Task: estimate the r2SCAN on HSE06 geometries result for Nb_Hf-V_O in m-hafnium dioxide (charge -1, spin 1, on the O site with 4 Hf at a mean 2.20 Å, about C1 symmetry, nucleus: O with 3 Hf at 2.04 to 2.13 Å, 3.52 Å from the atom with the most spin) (remark: the sign means little, as η is near 1).
Answer: ¹⁷O quadrupole coupling constant 0.62 MHz

Task: estimate the r2SCAN on HSE06 geometries result for Al_Ge-Ga_Ge in rutile germanium oxide (charge -1, spin 1/2, about Cs symmetry, nucleus: O with 2 Ge at 1.86 to 1.88 Å and 1 Al at 1.88 Å, 2.6 Å from the atom with the most spin, mean of 2 alike).
Answer: ¹⁷O quadrupole coupling constant 5.74 MHz and Voronoi atomic spin population ρ 0.046 electrons

Task: estimate the r2SCAN on HSE06 geometries result for N_O-Zr_Al in α-aluminium oxide [R-3c] (charge +1, spin 1/2, about C1 symmetry, nucleus: O with 4 Al at 1.85 to 2.02 Å, 2.62 Å from the atom with the most spin).
Answer: ¹⁷O quadrupole coupling constant 2.19 MHz and Voronoi atomic spin population ρ 0.048 electrons

Task: estimate the r2SCAN on HSE06 geometries result for Ga_Zr-Sc_Zr in monoclinic zirconium oxide (charge -1, spin 1/2, about C1 symmetry, nucleus: O with 1 Ga at 1.92 Å and 2 Zr at 2.03 to 2.15 Å, 2.73 Å from the atom with the most spin) (remark: this charge is never the stable one).
Answer: ¹⁷O quadrupole coupling constant -2.04 MHz and Voronoi atomic spin population ρ 0.029 electrons

Q: What does r2SCAN on HSE06 geometries give for La_Zr-V_O in zircon (ZrSiO4) (charge -2, spin 1/2, about Cs symmetry, nucleus: O with 1 Si at 1.61 Å, 1 Zr at 2.08 Å and 1 La at 2.60 Å, 4.67 Å from the atom with the most spin)?
A: The ¹⁷O quadrupole coupling constant is -3.21 MHz and the Voronoi atomic spin population ρ is 0.005 electrons.

Q: What does DD-PBE0 on HSE06 geometries give for F_O-V_O in hafnium orthosilicate [I41/amd] (charge -2, spin 1/2, about Cs symmetry, nucleus: O with 1 Si at 1.75 Å and 2 Hf at 2.08 to 2.20 Å, 3.91 Å from the atom with the most spin, mean of 2 alike) (remark: the sign means little, as η is near 1)?
A: The ¹⁷O quadrupole coupling constant is -3.05 MHz.

Q: What does r2SCAN on HSE06 geometries give for N_O-Na_Mg in magnesia (charge 0, spin 1, about C2v symmetry, nucleus: O with 6 Mg at 2.09 to 2.15 Å, 2.92 Å from the atom with the most spin, mean of 2 alike)?
A: The ¹⁷O quadrupole coupling constant is -1.16 MHz and the Voronoi atomic spin population ρ is 0.060 electrons.

Task: estimate the r2SCAN on HSE06 geometries result for Zr_In-V_In in bixbyite indium sesquioxide (charge -1, spin 1/2, on the In site with 6 O at a mean 2.18 Å and the In site with 6 O at a mean 2.19 Å, about C1 symmetry, nucleus: O with 4 In at 2.16 to 2.22 Å, 2.66 Å from the atom with the most spin) (remark: this charge is never the stable one; the sign means little, as η is near 1).
Answer: ¹⁷O quadrupole coupling constant -1.46 MHz

Q: What does r2SCAN on HSE06 geometries give for Al_Ga-Li_Ga in monoclinic gallia (charge +1, spin 3/2, on the Ga site with 4 O at a mean 1.84 Å and the Ga site with 6 O at a mean 2.00 Å, about C1 symmetry, nucleus: O with 2 Ga at 1.89 to 2.01 Å and 1 Li at 1.93 Å, 3.05 Å from the atom with the most spin) (remark: the ground state is unsure)?
A: The ¹⁷O quadrupole coupling constant is -10.7 MHz and the Voronoi atomic spin population ρ is 0.747 electrons.

Q: What does r2SCAN on HSE06 geometries give for the Rh_Ti defect in tetragonal strontium titanium oxide [I4/mcm] (charge +1, spin 1, about C1 symmetry, nucleus: O with 1 Ti at 1.93 Å, 1 Rh at 1.99 Å and 2 Sr at 2.67 to 2.70 Å, 1.99 Å from the atom with the most spin) (remark: some of the distortion may be the host's own)?
A: The ¹⁷O quadrupole coupling constant is -5.33 MHz and the Voronoi atomic spin population ρ is 0.026 electrons.

Q: What does r2SCAN on HSE06 geometries give for vanadium substituting for La in hexagonal lanthanum(III) oxide (charge 0, spin 1, about C3v symmetry, nucleus: O with 1 V at 1.91 Å and 3 La at 2.51 to 2.57 Å, 1.91 Å from the atom with the most spin, mean of 3 alike)?
A: The ¹⁷O quadrupole coupling constant is 1.25 MHz and the Voronoi atomic spin population ρ is 0.017 electrons.

Task: estimate the r2SCAN on HSE06 geometries result for Al on Hf's site next to Al on Zr's site in HfZrO4 [Pc] (polar orthorhombic phase, Hf and Zr in alternate (001) planes, charge -1, spin 1/2, about C1 symmetry, nucleus: O with 1 Al at 1.95 Å, 1 Hf at 2.04 Å and 1 Zr at 2.17 Å, 2.46 Å from the atom with the most spin) (remark: this charge is never the stable one).
Answer: ¹⁷O quadrupole coupling constant -1.33 MHz and Voronoi atomic spin population ρ 0.131 electrons

Task: estimate the PBEsol on HSE06 geometries result for the Ru_Ti defect in rutile titania [P42/mnm] (charge +1, spin 3/2, about D2h symmetry, nucleus: O with 3 Ti at 1.94 to 1.99 Å, 4.57 Å from the atom with the most spin, mean of 8 alike) (remark: the sign means little, as η is near 1).
Answer: ¹⁷O quadrupole coupling constant 0.86 MHz

Task: estimate the r2SCAN on HSE06 geometries result for the Al_Y defect in cubic yttrium(III) oxide (charge -1, spin 1/2, on the Y site with 6 O at a mean 2.28 Å, about C1 symmetry, nucleus: O with 4 Y at 2.21 to 2.28 Å, 4.14 Å from the atom with the most spin) (remark: the sign means little, as η is near 1).
Answer: ¹⁷O quadrupole coupling constant -0.90 MHz